DFT results

Crystal; Symmetry; Case; Theory; Result; experiment
TaHfSe4; Pm; -; DFT (r2SCAN); incompressibility 31 GPa; -
Ru3Si; P4/mmm; (102) surface; DFT (r2SCAN); work function Φ 5.1 eV; -
HgMgTe2; I-42d; (110) slab; r2SCAN+rVV10; ionization potential 5.6 eV; -
Al3PtZr2; P63/mmc; -; DFT (r2SCAN); "maximum atomic magnetic moment μ_max 0.30 Bohr magnetons; saturation magnetization 0.00 T; abs((N_↑ − N_↓)/(N_↑ + N_↓)) at EF 0.00 %; E(lowest non-FM order) − E(FM) -4 meV per magnetic atom"; -
La5Ge3N; I4/mcm; -; r2SCAN+rVV10; "ρ 6.29 g cm⁻³; ΔE vs. competing phases 29 meV atom⁻¹; cohesive energy per atom 5.32 eV/atom; DOS at EF 0.11 per eV per atom"; -
AgCaGe; P-62m; (30-31) slab; DFT (r2SCAN); E_surf 0.9 J m⁻²; -
hollandite-type Ti6KO12; -; -; DFT (r2SCAN); enthalpy of formation -3.2 eV/atom; -
Ni7Hf3; P-1; (101) slab, spin polarization neglected; DFT (r2SCAN); E_surf 2.4 J m⁻²; -
Sr7Mn4O15; P21/c; -; r2SCAN+U; magnetic moment per atom 0.0 Bohr magnetons per atom; -
GaZnPt; P63/mmc; -; DFT (r2SCAN); magnetic moment per atom 0.0 Bohr magnetons per atom; -
magnesium boron nitride; P4/mmm; -; hybrid DFT (HSE06); calculated direct band gap 1.50 eV; -
SnLa2Te; I41/amd; -; DFT (r2SCAN); atomic volume 35 Å³ per atom; -
ZrCuSiAs-type ZnLaAsO; P4/nmm; (101) slab; r2SCAN+rVV10; E_surf 1.0 J m⁻²; -
Fe4Ni; R-3m; (0001) surface; DFT (r2SCAN); E_surf 2.5 J m⁻²; -
Zr3Te2S4; P3m1; -; hybrid DFT (HSE06); magnetic moment per atom 0.0 Bohr magnetons per atom; -
Y3Cu11; Immm; (012) surface; DFT (r2SCAN); E_surf 1.4 J m⁻²; -
Al6NiLa; P4/mmm; (113) slab, spin polarization neglected; DFT (r2SCAN); work function Φ 4.2 eV; -
NbTiB2; Amm2; -; DFT (r2SCAN); "modulus of rigidity 198 GPa; Young's modulus 468 GPa"; -
Al4FeLa; Pmma; -; DFT (r2SCAN); "ρ 4.53 g cm⁻³; ΔE vs. competing phases 28 meV atom⁻¹; cohesive energy per atom 4.21 eV/atom; DOS at EF 0.36 per eV per atom"; -
Al24Ti7Sr; P4/mmm; -; DFT (r2SCAN); incompressibility 102 GPa; -
AlV2B6; P6/mmm; -; DFT (r2SCAN); enthalpy of formation -0.5 eV/atom; -
zinc blende aluminum phosphide; -; -; r2SCAN+rVV10; "ρ 2.36 g cm⁻³; ΔE vs. competing phases -562 meV atom⁻¹; cohesive energy per atom 4.39 eV/atom"; density = 2.42 g/cm³ (zincblende, 298 K), cohesive energy = 186.85 kcal/mol, or 4.0513 eV per atom (sphalerite, heat of atomization from formation and evaporation heats)
Ga3Ni4Y2; Cmce; (021) slab, spin polarization neglected; DFT (r2SCAN); work function Φ 3.4 eV; -
SnCdSbAs; Cc; -; DFT (r2SCAN); atomic volume 32 Å³ per atom; -